According to PET-OMat-S (machine-learned potential), TaRu2RhAl2 in P4mm has a polycrystalline shear modulus in the Voigt-Reuss-Hill approximation of 95.38 GPa, an E$_{VRH}$ of 247.3 GPa, a C$_{11}$ of 306.0 GPa, a C$_{12}$ of 153.6 GPa, a C$_{13}$ of 137.6 GPa and a C$_{33}$ of 353.0 GPa.